Simulation summary

MgMoN2 [P63/mmc], +2% uniaxial strain along [0001] | AM05 | lowest ω_opt(Γ) (< 0 if imaginary) 115.7 cm^-1 | mean clamped-ion dielectric constant 11.22 | long-wavelength index of refraction (isotropic average) 3.349
rhombohedral Al5AsSb4 [R3m, #160], shear strain of +1.5% between the [0001] and [11-20] directions | HSE06 | lowest ω_opt(Γ) (< 0 if imaginary) 40.70 cm^-1
cubic Ni4RhTa [F-43m, #216] | SevenNet-0 (machine-learned potential) | lowest ω_opt(Γ) (< 0 if imaginary) -27.89 cm^-1
tetragonal PtSrGe3 [I4mm, #107] | r²SCAN | lowest ω_opt(Γ) (< 0 if imaginary) 93.04 cm^-1
tetragonal Al2TeSe4 [I4/m, #87], (001) biaxial strain, ε = +2% | GGA-PBEsol | lowest ω_opt(Γ) (< 0 if imaginary) 90.99 cm^-1 | mean κ_lat (T = 300 K) 3.973 W/(m·K) | κ_lat ⊥ c at 300 K 3.402 W/(m·K) | lattice thermal conductivity in the c direction at 300 K 5.116 W/(m·K) | lattice thermal conductivity (κ_xx + κ_yy + κ_zz)/3 at 300 K with one isotope per element 4.071 W/(m·K)
tetragonal In4N2PAs [I-4, #82], (001) in-plane biaxial strain of +3%, no out-of-plane cell relaxation | r²SCAN | lowest ω_opt(Γ) (< 0 if imaginary) 77.15 cm^-1
Na3LiTe2 [P-4m2] | GGA-PBEsol | lowest ω_opt(Γ) (< 0 if imaginary) 60.62 cm^-1 | mean clamped-ion dielectric constant 4.528 | long-wavelength index of refraction (isotropic average) 2.128 | birefringence (n_e − n_o) -0.002
monoclinic AlCd2NaSe3S [Cm, #8] | r²SCAN | lowest ω_opt(Γ) (< 0 if imaginary) 51.39 cm^-1 | mean clamped-ion dielectric constant 5.113 | long-wavelength index of refraction (isotropic average) 2.261
hexagonal IrTiGe [P63/mmc, #194] | PET-OMAD-S (machine-learned potential) | lowest ω_opt(Γ) (< 0 if imaginary) 85.83 cm^-1
BaSrAg2P2 [P-3m1], -1.2% biaxial strain in the (0001) plane | N12 | lowest ω_opt(Γ) (< 0 if imaginary) 84.32 cm^-1
tetragonal CuCo4Sc5 [P4/mmm, #123] | GGA-PBEsol | lowest ω_opt(Γ) (< 0 if imaginary) 62.28 cm^-1
MgHg3RhNi [C2/m], at 4 GPa | GGA-PBEsol | lowest ω_opt(Γ) (< 0 if imaginary) 14.25 cm^-1
GeSi7C8 [P-4m2] | r²SCAN | lowest ω_opt(Γ) (< 0 if imaginary) 140.3 cm^-1 | mean κ_lat (T = 300 K) 221.6 W/(m·K) | κ_lat ⊥ c at 300 K 262.6 W/(m·K) | lattice thermal conductivity in the c direction at 300 K 139.8 W/(m·K) | lattice thermal conductivity (κ_xx + κ_yy + κ_zz)/3 at 300 K with one isotope per element 271.7 W/(m·K)
Li2TeIBr5 [Cm] | HSE06+D3 | lowest ω_opt(Γ) (< 0 if imaginary) 54.03 cm^-1
tetragonal SnCdSb2 [I-42d, #122] | r²SCAN | lowest ω_opt(Γ) (< 0 if imaginary) 35.08 cm^-1
cubic SnNiPd2 [Fm-3m, #225] | MACE-MPA-0 (machine-learned potential) | lowest ω_opt(Γ) (< 0 if imaginary) 123.7 cm^-1
trigonal Al2TaTi5C4 [P-3m1, #164] | MACE-MPA-0 (machine-learned potential) | lowest ω_opt(Γ) (< 0 if imaginary) 56.06 cm^-1
AuCu2SbS4 [I-42m], -1% uniaxial strain along [001] | PET-MAD-S 1.6 (machine-learned potential) | lowest ω_opt(Γ) (< 0 if imaginary) -33.02 cm^-1
hexagonal Nb4B2SnTe [P-6m2, #187], uniaxial strain ∥ [11-20]: +2.4%, transverse dimensions constant | MACE-MPA-0 (machine-learned potential) | lowest ω_opt(Γ) (< 0 if imaginary) 73.83 cm^-1
tetragonal RhVZr2 [P4/mmm, #123], using the Ta2VRh cell parameters | GGA-PBEsol | lowest ω_opt(Γ) (< 0 if imaginary) 138.8 cm^-1
Ti2GaN [R-3m], +1.5% shear strain between [1-100] and [0001] | PET-OMat-S (machine-learned potential) | lowest ω_opt(Γ) (< 0 if imaginary) 126.0 cm^-1
chalcostibite copper antimony disulphide, (001) biaxial strain, ε = -0.8% | PET-OMat-S+D3(BJ) (machine-learned potential) | lowest ω_opt(Γ) (< 0 if imaginary) 26.68 cm^-1
rhombohedral RuLaBa2O6 [R-3, #148], (0001) in-plane biaxial strain of +1.5%, no out-of-plane cell relaxation | HISS (remark: not the ground state) | lowest ω_opt(Γ) (< 0 if imaginary) 56.40 cm^-1
Mg3V2O8 [Cmce] | r²SCAN | lowest ω_opt(Γ) (< 0 if imaginary) 144.1 cm^-1 | mean clamped-ion dielectric constant 3.559 | long-wavelength index of refraction (isotropic average) 1.887